Computed values

compound & case & method & remark & result \\
\hline
H$_{2}$O$_{2}$* → OOH* + H* on Rh(111) already carrying 11.9 × 10¹⁴ O adatoms/cm² & 1.01 nm² of surface per periodic cell & rev-vdW-DF2 & this method missed its lab check on clean surfaces' barriers; the layer rearranges into a higher form than its reference, and a lower one may exist; an adsorbed state may be short-lived & reverse activation energy relative to the separately adsorbed products 0.08 eV \\
dissociation of adsorbed SiH$_{2}$Cl$_{2}$ into adsorbed SiHCl$_{2}$ and H on the Cl-covered, Si-terminated NiSi$_{2}$(111) surface (8.7 Cl nm⁻²) & 1.15 nm² of surface per periodic cell & RPBE//rev-vdW-DF2 & the surface itself rearranges; an adsorbed state may be short-lived & reverse activation energy relative to the separately adsorbed products 0.98 eV \\
dissociative step Si$_{2}$H$_{6}$* → 2 SiH$_{3}$* on the Si-terminated NbSi$_{2}$(10$\bar{1}$2) slab precovered to 13.7 Si nm⁻² & 1.53 nm² of surface per periodic cell & RPBE//rev-vdW-DF2 & the layer has a lower arrangement that the search missed & reverse activation energy relative to the separately adsorbed products 2.29 eV; TS energy vs. gas-phase reactant 1.44 eV \\
surface reaction Si$_{3}$H$_{8}$* → SiH$_{3}$SiHSiH$_{3}$* + H* on CsCl-type RuSi (110), Ru/Si-terminated, carrying 7.2 Cl per nm² beforehand & 0.97 nm² of surface per periodic cell & rev-vdW-DF2 & this method missed its lab check on clean surfaces' barriers; the surface itself rearranges; the layer rearranges into a higher form than its reference, and a lower one may exist; an adsorbate has partly split; an adsorbed state may be short-lived; the barrier may be too high, as the path starts above the reactants' lowest state & reverse activation energy relative to the separately adsorbed products 0.73 eV \\
the reaction N2H4* + F* → NH2NH* + HF* on Ru(0001) precovered with 11.8 F per nm² & 1.02 nm² cell & r²SCAN+rVV10//rev-vdW-DF2 & the same calculation in rev-vdW-DF2 missed its lab check on clean surfaces' barriers; an adsorbed state may be short-lived & reverse activation energy relative to the separately adsorbed products 1.26 eV \\
H loss from adsorbed Si$_{3}$H$_{8}$ to give SiH$_{3}$SiH$_{2}$SiH$_{2}$* and H* on the Co/Si termination of CoSi(100) after preadsorption of 3.4 CH$_{2}$CHCH$_{2}$/nm² & 1.17 nm² of surface per periodic cell & rev-vdW-DF2 & this method missed its lab check on clean surfaces' barriers; the layer rearranges into a higher form than its reference, and a lower one may exist & reverse activation energy relative to the separately adsorbed products 0.02 eV; TS energy vs. gas-phase reactant -1.59 eV \\
reaction SiH3Cl* → SiH2Cl* + H* on Si-terminated MnP-type RhSi(011) (axes b < a < c) precovered with 4.4 PF3 per nm² & 1.58 nm² of surface per periodic cell & RPBE//rev-vdW-DF2 & - & reverse activation energy relative to the separately adsorbed products 0.29 eV \\
the reaction AlH(CH3)2* → Al(CH3)2* + H* on Al-terminated Al3Ti(110) precovered with 10.0 Cl per nm² & 1.4 nm² cell & RPBE//rev-vdW-DF2 & the surface itself rearranges; the layer rearranges into a lower form than its reference; an adsorbed state may be short-lived; the layer has a lower arrangement that the search missed; the barrier may be far too high, as the path may not begin at the reactant's lowest pose; the saddle has no imaginary mode on a rigid slab; may include a further rebuilding of the surface & reverse activation energy relative to the separately adsorbed products 1.02 eV \\
SiH$_{2}$I$_{2}$* dissociation to SiHI$_{2}$* + H* on the (100) face of Ni-terminated δ-Ni$_{2}$Si, axes chosen so that b < a < c, carrying 5.7 Cl per nm² & 1.05 nm² of surface per periodic cell & r²SCAN+rVV10//rev-vdW-DF2 & the same calculation in rev-vdW-DF2 missed its lab check on clean surfaces' barriers & reverse activation energy relative to the separately adsorbed products 0.81 eV; TS energy vs. gas-phase reactant -1.64 eV; difference in gas-referenced transition-state energy between the covered and clean surfaces (covered − clean) 1.12 eV \\
elementary step MoF* → Mo* + F* on the Si-terminated Mo$_{3}$Si(110) surface bearing 14.8 pre-adsorbed Si per nm² & 1.35 nm² of surface per periodic cell & RPBE//rev-vdW-DF2 & the surface itself rearranges; the layer rearranges into a higher form than its reference, and a lower one may exist; an adsorbed state may be short-lived; the layer has a lower arrangement that the search missed; the barrier may be too high, as the path starts above the reactants' lowest state; the saddle has no imaginary mode on a rigid slab; a lower path, on which other bonds change too, may exist & reverse activation energy relative to the separately adsorbed products 0.85 eV \\
H loss from adsorbed CH$_{2}$CHCH to give CH$_{2}$CCH* and H* on the Al/Rh termination of RhAl(110) after preadsorption of 5.9 Al(CH$_{3}$)/nm² & 1.01 nm² of surface per periodic cell & rev-vdW-DF2 & this method missed its lab check on clean surfaces' barriers; an adsorbed state may be short-lived; the barrier may be far too high, as the path may not begin at the reactant's lowest pose; the layer rearranges into a higher form than its reference, and a lower one may exist; only an estimate, as no saddle converged & reverse activation energy relative to the separately adsorbed products 0.89 eV \\
H$_{2}$ dissociation (H$_{2}$* → 2 H*) on Ir(211) with 1.8 preadsorbed CH$_{2}$CHCH$_{2}$ per nm² & 1.09 nm² of surface per periodic cell & optB88-vdW//rev-vdW-DF2 & the same calculation in rev-vdW-DF2 missed its lab check on clean surfaces' barriers; the saddle is mainly another motion than the bond's breaking & reverse activation energy relative to the separately adsorbed products 1.54 eV; TS energy vs. gas-phase reactant 0.12 eV \\
reaction H2O* + O* → 2 OH* on Al/Co-terminated CoAl(110) precovered with 6.6 AlCl per nm² & 0.91 nm² of surface per periodic cell & r²SCAN+rVV10//rev-vdW-DF2 & the same calculation in rev-vdW-DF2 missed its lab check on clean surfaces' barriers; the slab's lower magnetic state isn't used & reverse activation energy relative to the separately adsorbed products 0.85 eV; difference in gas-referenced transition-state energy between the covered and clean surfaces (covered − clean) 0.57 eV \\
the reaction SiH3Cl* → SiH3* + Cl* on Si-terminated TaSi2(10-12) precovered with 7.9 CH3 per nm² & 1.53 nm² cell & r²SCAN+rVV10//rev-vdW-DF2 & the same calculation in rev-vdW-DF2 missed its lab check on clean surfaces' barriers; the surface itself rearranges; the layer has a lower arrangement that the search missed; the barrier may be far too high, as the path may not begin at the reactant's lowest pose; the saddle has no imaginary mode on a rigid slab; further bonds break past the saddle & reverse activation energy relative to the separately adsorbed products 1.96 eV \\
reaction AlH(CH3)2* → AlH(CH3)* + CH3* on Al/Ni-terminated NiAl(110) precovered with 3.0 (EtCp) per nm² & 1.64 nm² of surface per periodic cell & rev-vdW-DF2 & this method missed its lab check on clean surfaces' barriers; an adsorbed state may be short-lived; the saddle has no imaginary mode on a rigid slab & reverse activation energy relative to the separately adsorbed products 0.21 eV \\
H elimination from adsorbed Si$_{3}$H$_{8}$ to adsorbed SiH$_{3}$SiHSiH$_{3}$ on Si-terminated IrSi(011) (lattice axes b < a < c) carrying 8.9 Cl/nm² & 1.57 nm² of surface per periodic cell & r²SCAN+rVV10//rev-vdW-DF2 & the same calculation in rev-vdW-DF2 missed its lab check on clean surfaces' barriers; the layer rearranges into a higher form than its reference, and a lower one may exist & reverse activation energy relative to the separately adsorbed products 1.88 eV \\
the reaction H2* → 2 H* on Mo(321) precovered with 1.8 C6H6 per nm² & 1.67 nm² cell & r²SCAN+rVV10//rev-vdW-DF2 & the same calculation in rev-vdW-DF2 missed its lab check on clean surfaces' barriers & reverse activation energy relative to the separately adsorbed products 1.25 eV; TS energy vs. gas-phase reactant -0.41 eV \\
the reaction SiH2Cl2* → SiH2Cl* + Cl* on Si-terminated tetragonal WSi2(112) precovered with 4.8 CH3 per nm² & 1.24 nm² cell & rev-vdW-DF2 & this method missed its lab check on clean surfaces' barriers; the surface itself rearranges; the layer rearranges into a higher form than its reference, and a lower one may exist; the barrier may be too high, as the path starts above the reactants' lowest state & reverse activation energy relative to the separately adsorbed products 1.16 eV \\
Si$_{3}$H$_{8}$* ⟶ SiH$_{3}$SiHSiH$_{3}$* + H* on a 15.8 nm⁻² Si-precovered, Si-terminated PtSi(011) surface (b < a < c) & 1.58 nm² of surface per periodic cell & optB88-vdW//rev-vdW-DF2 & the same calculation in rev-vdW-DF2 missed its lab check on clean surfaces' barriers; the surface itself rearranges; the layer rearranges into a lower form than its reference; an adsorbed state may be short-lived; the search may have missed a lower arrangement of the layer & reverse activation energy relative to the separately adsorbed products 2.22 eV \\
the reaction Si2H6* → SiH3SiH2* + H* on Si-terminated tetragonal MoSi2(112) precovered with 2.4 (CH3)3CN per nm² & 1.65 nm² cell & RPBE//rev-vdW-DF2 & - & reverse activation energy relative to the separately adsorbed products 1.52 eV; TS energy vs. gas-phase reactant 1.53 eV \\
the reaction TaF5* → TaF4* + F* on Al-terminated Al3Ta(110) precovered with 2.9 I per nm² & 1.4 nm² cell & optB88-vdW//rev-vdW-DF2 & the same calculation in rev-vdW-DF2 missed its lab check on clean surfaces' barriers & reverse activation energy relative to the separately adsorbed products 0.19 eV; TS energy vs. gas-phase reactant -2.15 eV; difference in gas-referenced transition-state energy between the covered and clean surfaces (covered − clean) 0.07 eV \\